First-principles data

film of tetragonal Zr$_{2}$Si (101) on orthorhombic Cr$_{3}$C$_{2}$ (001) | r²SCAN+rVV10 | ideal work of separation (W$_{sep}$): 4.02 J/m2 | smallest cross-interface atomic separation: 2.27 Å | work function of Zr$_{2}$Si minus that of Cr$_{3}$C$_{2}$: -1.41 eV
P-6m2 WC(10-10) on Pm-3m AuZn(100) | r²SCAN+rVV10 | ideal work of separation (W$_{sep}$): 2.86 J/m2 | smallest cross-interface atomic separation: 2.02 Å | work function of WC minus that of AuZn: 1.42 eV
film of orthorhombic perovskite BaTiO$_{3}$ (100) on cubic SrTiO$_{3}$ (110), fit 4 | r²SCAN+rVV10 | ideal work of separation (W$_{sep}$): 1.42 J/m2 | smallest cross-interface atomic separation: 1.95 Å | interface dipole Δ: 0.484 eV
film of cubic Laves phase NdMg$_{2}$ (100) on rutile-type RuO$_{2}$ (110) | r²SCAN+rVV10 | ideal work of separation (W$_{sep}$): 4.18 J/m2 | smallest cross-interface atomic separation: 1.95 Å | work function of NdMg$_{2}$ minus that of RuO$_{2}$: -2.39 eV
film of orthorhombic ScSi (001) on rhombohedral AlF$_{3}$ (01-12) | r²SCAN+rVV10 (remark: this method failed a lab check: work of separation) | ideal work of separation (W$_{sep}$): 0.826 J/m2
P63/mmc Zr(10-10) on I-42m Zr3GeO8(001) | r²SCAN+rVV10 (remark: this method failed a lab check: work of separation) | ideal work of separation (W$_{sep}$): 3.91 J/m2
film of cubic Sr$_{3}$SnO (110) on bcc Cs (110) | r²SCAN+rVV10 | ideal work of separation (W$_{sep}$): 0.273 J/m2 | smallest cross-interface atomic separation: 4.21 Å | work function of Sr$_{3}$SnO minus that of Cs: -0.232 eV
film of face-centered cubic Rh (111) on hexagonal Zr$_{3}$Al$_{3}$C$_{5}$ (0001) | r²SCAN+rVV10 | ideal work of separation (W$_{sep}$): 4.00 J/m2 | smallest cross-interface atomic separation: 2.33 Å | work function of Rh minus that of Zr$_{3}$Al$_{3}$C$_{5}$: 2.53 eV
film of orthorhombic K$_{2}$S$_{3}$ (100) on cubic BaSnO$_{3}$ (110) | r²SCAN+rVV10 | ideal work of separation (W$_{sep}$): 1.01 J/m2 | smallest cross-interface atomic separation: 2.50 Å | interface dipole Δ: 0.295 eV
P63/mmc Cr2AlC(0001) on P4/nmm SnO(001) | r²SCAN+rVV10 (remark: this method failed a lab check: work of separation) | ideal work of separation (W$_{sep}$): 1.95 J/m2
Fm-3m NaI(100) on P-4m2 CdZnTe2(001) [zincblende (100)] | r²SCAN+rVV10 | ideal work of separation (W$_{sep}$): 0.361 J/m2 | smallest cross-interface atomic separation: 3.17 Å | interface dipole Δ: -0.854 eV
film of tetragonal CuAlSe$_{2}$ (110) on cubic Rb$_{2}$Se (110) | r²SCAN+rVV10 | ideal work of separation (W$_{sep}$): 0.789 J/m2 | smallest cross-interface atomic separation: 2.33 Å | interface dipole Δ: 2.32 eV
Ru(0001) on TiN(001) (rock salt structure) | r²SCAN+rVV10 | separation work: 2.82 J/m2 | work of adhesion W$_{ad}$ (at most 2γ_metal): 2.82 J/m2 | Young contact angle θ$_{Y}$: 97.6 deg | interfacial spacing d: 2.16 Å
film of cubic BaMoO$_{3}$ (110) on cubic LaH$_{2}$ (110) | r²SCAN+rVV10 | ideal work of separation (W$_{sep}$): 2.49 J/m2 | smallest cross-interface atomic separation: 1.89 Å | work function of BaMoO$_{3}$ minus that of LaH$_{2}$: 1.79 eV
Fm-3m Rh(110) on P2/c YTaO4(001), fit 2 | r²SCAN+rVV10 (remark: this method failed a lab check: work of separation) | ideal work of separation (W$_{sep}$): 1.50 J/m2
film of 3C-Ag (111) on cubic BeSe (110) | r²SCAN+rVV10 (remark: this method failed a lab check: work of separation) | ideal work of separation (W$_{sep}$): 0.658 J/m2
film of orthorhombic YAlO$_{3}$ (001) on rhombohedral MnTiO$_{3}$ (10-14), fit 2 | r²SCAN+rVV10 | ideal work of separation (W$_{sep}$): 2.38 J/m2 | smallest cross-interface atomic separation: 1.91 Å | interface dipole Δ: -0.404 eV
Fm-3m RbBr(100) on Fm-3m MgS(100) | r²SCAN+rVV10 | ideal work of separation (W$_{sep}$): 0.240 J/m2 | smallest cross-interface atomic separation: 2.85 Å | interface dipole Δ: -0.887 eV
film of cubic CaTe (100) on hexagonal MgTe (10-10) | r²SCAN+rVV10 | ideal work of separation (W$_{sep}$): 0.373 J/m2 | smallest cross-interface atomic separation: 2.97 Å | interface dipole Δ: -1.24 eV
P63/mmc Zr(10-11) on Fm-3m PbSe(100), fit 3 | r²SCAN+rVV10 (remark: this method failed a lab check: work of separation) | ideal work of separation (W$_{sep}$): 2.64 J/m2
film of hexagonal Tb (0001) on cubic LaSe (100) | r²SCAN+rVV10 | ideal work of separation (W$_{sep}$): 1.36 J/m2 | smallest cross-interface atomic separation: 3.01 Å | work function of Tb minus that of LaSe: 1.11 eV
film of tetragonal InGaP$_{2}$ (112) [zincblende (110)] on rhombohedral RbLaSe$_{2}$ (10-14) | r²SCAN+rVV10 | ideal work of separation (W$_{sep}$): 0.411 J/m2 | smallest cross-interface atomic separation: 2.71 Å | interface dipole Δ: 1.08 eV
I4/mmm ZrAl3(001) on Fddd TiGe2(111) | r²SCAN+rVV10 | ideal work of separation (W$_{sep}$): 2.35 J/m2 | smallest cross-interface atomic separation: 2.45 Å | work function of ZrAl$_{3}$ minus that of TiGe$_{2}$: -0.204 eV
Fm-3m LaTe(100) on Pnma YScO3(100) | r²SCAN+rVV10 (remark: this method failed a lab check: work of separation) | ideal work of separation (W$_{sep}$): 0.944 J/m2
W (110) on top of Y$_{2}$O$_{3}$ (110) (bixbyite structure) | r²SCAN+rVV10 (remark: this method failed a lab check: a work of adhesion's change between two substrates) | separation work: 1.56 J/m2 | work of adhesion W$_{ad}$ (at most 2γ_metal): 1.56 J/m2 | Young contact angle θ$_{Y}$: 127 deg
film of tetragonal Ba$_{4}$As$_{2}$O (001) on rhombohedral Ge$_{4}$As$_{2}$Te$_{7}$ (0001), fit 2 | r²SCAN+rVV10 | ideal work of separation (W$_{sep}$): 0.606 J/m2 | smallest cross-interface atomic separation: 2.70 Å | interface dipole Δ: -1.39 eV
film of cubic ZrO$_{2}$ (110) on tetragonal BaTiO$_{3}$ (110) | r²SCAN+rVV10 | ideal work of separation (W$_{sep}$): 1.77 J/m2 | smallest cross-interface atomic separation: 1.86 Å
film of rhombohedral InF$_{3}$ (01-12) on cubic GaAs (110) | r²SCAN+rVV10 | ideal work of separation (W$_{sep}$): 0.813 J/m2 | smallest cross-interface atomic separation: 1.90 Å | interface dipole Δ: 0.280 eV
Cu (111) on top of YVO$_{4}$ (110) (zircon structure) | r²SCAN+rVV10 (remark: this method failed a lab check: a work of adhesion's change between two substrates) | separation work: 0.680 J/m2 | work of adhesion W$_{ad}$ (at most 2γ_metal): 0.684 J/m2 | Young contact angle θ$_{Y}$: 129 deg
film of orthorhombic V$_{2}$MoO$_{8}$ (010) on rhombohedral Al$_{2}$O$_{3}$ (0001) | r²SCAN+rVV10 | ideal work of separation (W$_{sep}$): 1.00 J/m2 | smallest cross-interface atomic separation: 1.83 Å | interface dipole Δ: 0.489 eV
film of trigonal Te (10-10) on monoclinic Ga$_{2}$O$_{3}$ (100) | r²SCAN+rVV10 | ideal work of separation (W$_{sep}$): 0.322 J/m2 | smallest cross-interface atomic separation: 3.13 Å | interface dipole Δ: 0.125 eV
film of matlockite-type CaHBr (001) on cubic CdSe (100) | r²SCAN+rVV10 | ideal work of separation (W$_{sep}$): 0.202 J/m2 | smallest cross-interface atomic separation: 3.27 Å | interface dipole Δ: -0.366 eV